Calculated properties

Crystal  Case  Theory  Remark  E$_{t}$ − E$_{V}$ (+2/+1, ML MoS$_{2}$) [eV]
an O vacancy near the interface of amorphous HfO2 on monolayer MoS2  3.1 Å into the amorphous HfO2 from interface 1, at a site bonded to 3 Hf  r2SCAN+rVV10  one site in one model; one charge is only metastable; a lower structure may be missing; the same calculation in HSE06 missed its lab check  1.74